PET-MAD-S 1.6 (machine-learned potential) predicts that FLi₂NaTe (P4/mmm) has a Hill shear modulus of 30.53 GPa, an aggregate Young's modulus Y (VRH) of 72.87 GPa, an enthalpy of mixing ΔH_mix from the Pm-3m end members Na₃TeF and Li₃TeF of 39.30 meV per atom, a Voigt-Reuss-Hill Poisson ratio ν_VRH of 0.194, a polycrystalline longitudinal sound velocity of 4.703 km/s and a S-wave velocity of the polycrystalline material of 2.899 km/s.
BEEF-vdW gives a (001)-oriented surface of Co₂Fe₃ (I4/mmm) (21.1 Å film) a total magnetic moment per atom of 2.32 μB/atom.
DFT-LDA predicts that a (11-20)-oriented surface of Bi₂Cs₂HgRb₂ (R-3m) (12.7 Å film) has a computed energy gap of 0.28 eV.
DFT (r2SCAN) gives the (001) surface of Nb2Pt3 (Immm) (21.2 Å film) a surface energy per unit area of 2.57 J/m2.
hybrid DFT (HSE06) predicts that the point defect Si(Sn) in cubic perovskite BaO₃Sn (25% Si) has a computed largest energy gap near the Fermi level of 2.349 eV and a computed HOMO-LUMO energy gap ΔEHL of 2.349 eV. In the lab, undoped BaO3Sn (Pm-3m) shows a band gap of 3.0 eV.
SCAN gives a neutral Cu interstitial in In5AlAs4Sb2 (P1) (24-atom cell, from the pure elements) (remark: doubtful: it includes the strain energy of another functional's geometry) a formation enthalpy of 1.30 eV.
hybrid DFT (HSE06) predicts that a (010)-oriented surface of Fe₅Ni₃PdPt (Amm2) (5.4 Å film) has a density of states within about 0.2 eV of the Fermi energy of 0.267 states/eV per atom and a maximum spin magnetic moment on a single atom of 3.535 μB.
DFT (r2SCAN) gives the point defect Nb(Ta) in WC-type NTa (5.56% Nb) a cell length a of 2.941 Å, a cell length c of 2.888 Å, a mean dopant-site bond length (CN = 6) of 2.240 Å and a volumetric strain based on volume per atom of 0.015 %.
DFT (r2SCAN) predicts that Sb substituting for Al in B2 RuAl (Pm-3m) (12.5% Sb) (remark: doubtful) has a density of states within about 0.4 eV of the Fermi energy of 0.564 states/eV per atom.
HSE06+D3(BJ) gives a sheet of ordered SnSe₁.₅Te₀.₅ (Pmn2₁) (1 layer) a cleavage energy Ecl of 0.55 J/m2.
hybrid DFT (HSE06) gives the point defect v(V)× (next to 6 N) in CN₂Nb₂V (P3m1) (48-atom cell, from the pure elements) (remark: doubtful: it includes the strain energy of another functional's geometry) a formation enthalpy of 1.62 eV.
PET-OMat-S (machine-learned potential) predicts that Ru₂V₃W (Cmmm) (remark: without LO-TO splitting) has a highest optical phonon frequency at Γ of 313 cm^-1.